First-principles data

P-3m1 Pr2O3(0001) on F-43m ZnSe(111)A; r2SCAN+rVV10 with HSE06 band edges (remark: 4f levels left out); ΔEv (Pr2O3 relative to ZnSe): -1.67 eV; ΔEc (Pr2O3 relative to ZnSe): 1.18 eV
N in place of Si at the interface of C54-TiSi2(311) on Si(111), 1.3×10¹⁴ per cm²; DFT (r2SCAN) (remark: another sort of site lies lower; the contact is strongly strained; an idealized interface; this method failed its lab check); ΔE_seg (bulk Si → interface): -2.16 eV; segregation energy E_seg referenced to C54-TiSi2 bulk (negative = favors interface): -2.21 eV; dopant partitioning energy, C54-TiSi2 relative to Si: 0.05 eV
cubic NiMnSb (100)/orthorhombic perovskite BaTiO3 (100) interface; r2SCAN+rVV10 with HSE06 band edges (remark: this method failed a lab check: a barrier's change between two metals on one substrate); n-SBH: 0.79 eV; p-SBH: 2.72 eV
SiGe (001) contacted by Zr6FeAl2; DFT (r2SCAN); interface energy E_int: -0.77 J m⁻²
tetragonal ZrAl3 (001) on rhombohedral MgAl2Se4 (0001); r2SCAN+rVV10; closest atomic contact across the interface: 3.09 Å; interface dipole (ID): 0.50 eV
cubic BAs (110)/rhombohedral BaTiO3 (11-20); r2SCAN+rVV10 with HSE06 band edges; ΔEv (BAs relative to BaTiO3): 3.26 eV; ΔEc (BAs relative to BaTiO3): 1.35 eV
a-Ta0.6La0.4O1.8N0.2/Si gate stack; r2SCAN with hybrid band edges (remark: a learned potential made the glass; this method failed its lab check); ΔEc (Ta0.6La0.4O1.8N0.2 relative to Si): 1.221 eV; ΔEv (Si relative to Ta0.6La0.4O1.8N0.2): 2.673 eV
rhombohedral RbSmO2 (10-14)/tetragonal InGaSb2 (100) [zincblende (110)]; r2SCAN+rVV10 with HSE06 band edges (remark: 4f levels left out); ΔEv (RbSmO2 relative to InGaSb2): -2.38 eV; ΔEc (RbSmO2 relative to InGaSb2): 2.40 eV
rhombohedral Al2O3 (0001) on monolayer WS2; r2SCAN+rVV10 (remark: this method missed its lab check); out-of-plane high-frequency dielectric constant of the film: 3.09
cubic AlAs (110) on rhombohedral GeTe (11-20); r2SCAN+rVV10; ideal work of separation: 0.58 J m⁻²; closest atomic contact across the interface: 2.50 Å; interface dipole (ID): 0.12 eV
ZnO (000-1) contacted by Pd2As; r2SCAN with HSE06 band edges (remark: this method failed its lab check); n-SBH: 1.26 eV; p-SBH: 1.24 eV
cubic GaP (110)/tetragonal AlGaAs2 (100) [zincblende (110)]; r2SCAN+rVV10 with dielectric-dependent hybrid r2SCAN band edges (remark: not checked against measurements); ΔEv (GaP relative to AlGaAs2): -0.24 eV; ΔEc (GaP relative to AlGaAs2): 0.21 eV
orthorhombic Ge2ON2 (110) on sulvanite-type Cu3VSe4 (110); r2SCAN+rVV10; ideal work of separation: 0.83 J m⁻²; closest atomic contact across the interface: 1.86 Å; interface dipole (ID): 1.24 eV
F-43m CdS(100) on I-42d CuAlTe2(001), fit 3; hybrid DFT (HSE06) (remark: not checked against measurements); ΔEv (CdS relative to CuAlTe2): -1.69 eV; ΔEc (CdS relative to CuAlTe2): -1.69 eV
Au5Sn on Ge(001); DFT (r2SCAN); interface energy E_int: 0.35 J m⁻²
ZnO (10−10)/Co (0001) interface; r2SCAN+rVV10 with HSE06 band edges; n-SBH: 0.22 eV
TiS2/monolayer Bi2Se3; r2SCAN+rVV10 with HSE06 band edges (remark: this method failed a lab check: a barrier's change between two contacts, against spectra); p-SBH: 0.547 eV
Si (110) contacted by HfRh; r2SCAN with HSE06 band edges (remark: this method failed its lab check); n-SBH: 0.49 eV; p-SBH: 0.63 eV
hexagonal MoP (10-10) on tetragonal Ba2HfS4 (001); r2SCAN+rVV10; closest atomic contact across the interface: 2.14 Å; interface dipole (ID): 2.49 eV
hexagonal SrPd5 (11-21) on rhombohedral MgPdF6 (01-12); r2SCAN+rVV10; closest atomic contact across the interface: 2.05 Å; interface dipole (ID): -3.33 eV
tetragonal Zr9S2 (001) on cubic RuSi (100); r2SCAN+rVV10 (remark: this method failed a lab check: work of separation); ideal work of separation: 4.23 J m⁻²
Cmcm Pd3S(110) on I-42d AgInS2(101); r2SCAN+rVV10 with HSE06 band edges (remark: this method failed a lab check: a barrier's change between two metals on one substrate); n-SBH: 0.46 eV; p-SBH: 1.00 eV
Pnma YScO3(100) on P42/mnm RuO2(100); r2SCAN+rVV10 (remark: this method missed its lab check); film k-value (static, out-of-plane): 20.2
La(111) on Hf-ended HfB2(0001) (aluminium diboride structure); r2SCAN+rVV10; ideal work of separation: 2.84 J m⁻²; work of adhesion (capped at twice the metal surface energy): 1.70 J m⁻²; equilibrium contact angle: 0 degrees